{"compound": "AlO4Pt", "space_group": "Pmmm", "method": "RPA@r²SCAN", "energy relative to the I41md ordering [meV per atom]": 109.7}
{"compound": "CuNb2Sb3", "space_group": "P-4m2", "method": "MACE-MPA-0 (machine-learned potential)", "E_form [eV per atom]": -0.18}
{"compound": "VMo2TaSe8", "space_group": "P3m1", "system": "-0.75% uniaxial strain along [11-20]", "method": "LDA", "density of states within about 0.4 eV of the Fermi energy [states/eV per atom]": 0.331, "spin polarization near the Fermi level [%]": -7.99, "maximum spin magnetic moment on a single atom [μB]": 0.859}
{"compound": "Co2MoNbRu2", "space_group": "Cm", "system": "-1.5% (001) biaxial strain", "method": "r²SCAN", "largest Nb–ligand distance in the first coordination shell [Å]": 2.986}